Calculated properties

When a neutral Sb-on-Co antisite in half-Heusler ZrCoSb (supercell size: 24 atoms) is calculated with GGA-PBE (remark: doubtful: the moment doesn't fit the electron count, so bands are partly filled on this k-mesh), the total magnetization of the cell is 0.646 μ_B and the largest local spin magnetic moment μ_spin is 0.092 μ_B.
We ran HSE06@PBE on the (11-20) face of ordered AlP0.5As0.5 in R3m, No. 160 (13.8 Å slab) and found that its theoretical bandgap is 1.57 eV.
When the (100) face of ordered In0.6Ga0.4Sb in C2, No. 5 (5.0 Å slab) is calculated with GGA-PBEsol, the vacuum work function is 4.08 eV.
We ran PBE+rVV10L on Sr3CdIn2Al6Sb3 in P31m, No. 157 (remark: doubtful: it includes the strain energy of another functional's geometry) and found that its enthalpy of formation is -0.16 eV atom⁻¹.